Calculated properties

CoSi (cobalt monosilicide) [P6_3/mmc] by GFN1-xTB (tight binding) -> energy relative to the P213 phase 174.3 meV/atom
CsCl-type iron monosilicide by MACE-MPA-0 (machine-learned potential) -> energy relative to the P213 phase -11.31 meV/atom